CoNiV2Sb4 (space group P-3m1) / SevenNet-l3i5 (machine-learned potential) (remark: without LO-TO splitting) / ω_max(Γ): 222 cm^-1
C28H12F4N4O2S2 (space group P-1), at 2 GPa / rVV10 / calculated E_g: 0.26 eV
In6GaP7 (space group R3) / MACE-MPA-0 (machine-learned potential) / lowest zone-center optical phonon frequency (negative if imaginary): 70.60 cm^-1
InAlSbAs (space group Pmm2) / DFT (PBEsol) / formation energy: -0.17 eV/atom
BeCdSe2 (space group I-42d) / PET-MAD-S 1.6 (machine-learned potential) / lowest zone-center optical phonon frequency (negative if imaginary): 62.68 cm^-1
InAl4As4Sb (space group I-4m2) / DFT (r2SCAN) / volume: 25.2 Å^3/atom
Ta3B4 (space group Immm), +4.5% shear strain between [100] and [001] / MS0 / DOS within ~0.2 eV of E_F: 0.253 states/eV per atom
CuO (cupric oxide) (space group Cmce), -0.5% uniaxial strain along [100] / DFT (r2SCAN) / a: 3.872 Å / cell length b: 5.424 Å / lattice parameter c: 7.834 Å / mass per unit volume: 6.422 g cm⁻³ / mean nearest-neighbour (NN) spacing: 1.948 Å / minimum distance from O to its nearest neighbors: 1.948 Å [experimental value: unstrained CuO (monoclinic, C2/c): density = 6.45 g/cm³ (293 K)]